RbCdBiBr3Cl3 (space group No. 1) by PET-OMAD-S (machine-learned potential) → bulk modulus 11 GPa
SrMoF6 (space group No. 12), ε_biax = +1.5% in the (100) plane, all other strains zero by DFT-r2SCAN (remark: doubtful: it relaxed to a cell whose proportions differ from the given one's by over 8%) → largest spin moment on one atom 1.244 μB, energy relative to the unstrained cell 2.844 meV/atom, mean in-plane stress, positive in tension 2.050 GPa
Sr2KTl3O4 (space group No. 8) by HSE12 (remark: doubtful: it includes the strain energy of another functional's geometry) → energy of mixing from SrTl2O2 and SrK2O2 in the R-3m structure -74.98 meV/atom
Cd4SnTe5 (space group No. 166), cell parameters taken from Pb4SnTe5 by DFT-HSE06 → density of states within about 0.2 eV of the Fermi level 0.172 states/eV per atom
CaN6 (space group No. 70) by r2SCAN+D3(BJ) → formation energy -0.2 eV/atom; vs observed: formation enthalpy 3.5 kcal/mol, or 0.0217 eV/atom (298 K)
BaCu2SiS3Se (space group No. 1) by DFT-r2SCAN → mean electron effective mass 0.47 m_e
NaHgSbO4 (space group No. 82) by DFT-HSE06 (remark: doubtful: it relaxed to a cell whose proportions differ from the given one's by over 8%) → formation energy -1.0 eV/atom
W4Rh (space group No. 166) by DFT-HSE06 → calculated band gap 0.0 eV